Crystal	Space group	Theory	Result
Na3LiTi2F12	P-421c	r2SCAN	Ti–F nearest-neighbor distance 1.86 Å; Li–F nearest-neighbor distance 1.87 Å; Na–F nearest-neighbor distance 2.25 Å
Ba$_2$PuPoO$_6$	P$\bar{1}$, #2	r²SCAN+U	Pu–O nearest-neighbor distance 2.23 Å; Po–O nearest-neighbor distance 2.24 Å; Ba–O nearest-neighbor distance 2.68 Å
Cr1 K2 O4 Rb1	Fmm2, orthorhombic	r²SCAN+U	Cr–O nearest-neighbor distance 1.70 Å; K–O nearest-neighbor distance 2.58 Å; Rb–O nearest-neighbor distance 2.92 Å
AgAu$_4$Zn$_5$	P4/mmm, #123	r2SCAN	Au–Zn nearest-neighbor distance 2.71 Å; Ag–Zn nearest-neighbor distance 2.74 Å